Computed values

| Formula | Space group | Case | Method | Result |
|---|---|---|---|---|
| MgPbTi2O6 | Pmm2 | - | PBEsol | compression modulus 65 GPa |
| Sr<sub>4</sub>SeS<sub>5</sub> | Cm | - | PET-OMAD-S (machine-learned potential) | formation energy per atom -1.6 eV atom⁻¹ |
| Ti<sub>3</sub>WTa<sub>2</sub> | Amm2 | at the lattice parameters of Ta<sub>2</sub>WMo<sub>3</sub> | rVV10 | density of electronic states g(E) within roughly 0.2 eV on either side of the Fermi level 1.429 states/eV per atom |
| SrNaTeI | R3m | - | mTASK | electron effective mass m* 0.55 m₀ |
| HgCd3S3Te | R3m | - | r2SCAN | mass density 5.699 g/cc; average nearest-neighbor distance 2.582 Å; lattice parameter a 4.276 Å; c 42.05 Å; average Cd-site bond length (4 nearest neighbors) 2.599 Å |
| Ti<sub>2</sub>Ge<sub>5</sub>C<sub>7</sub> | R3m | (0001) plane strained biaxially by +1.2% | r²SCAN0 | calculated energy band gap 2.3 eV |
| GaAg<sub>3</sub> | Pm-3m | (111) plane strained biaxially by +0.8% | HSE06 | density of electronic states g(E) within roughly 0.2 eV on either side of the Fermi level 0.284 states/eV per atom; mean magnitude of the group velocity on the Fermi surface 12.75 10⁵ m/s; E<sub>strained</sub> − E<sub>unstrained</sub> 1.013 meV atom⁻¹; half-trace of the in-plane stress tensor (compression negative) 1.197 GPa |
| Pt<sub>5</sub>Ag | C2/m | - | PBEsol | formation energy per atom 0.0 eV atom⁻¹ |